Simulation summary

[DFT (r2SCAN)] aminated monoclinic HfO2(001), with 3.8 bridging NH2 and 3.8 bridging OH per nm², then modified (added HCl: 5.7 per nm²), recoil ejection of NH4 from the surface, kick along the outward normal to the group NH4 as a whole, which has no covalent bonds to the surface and whose N lies 0.54 Å below the highest atom, 1.06 nm² cell at 0 K: average intra-group N-H bond length before the kick = 1.04 Å, H-Cl distance at its nearest contact with the surface (before the kick) = 1.88 Å, total Bader charge of the group before recoil = 0.79 e, pre-kick Bader charge of the kicked N = -1.31 e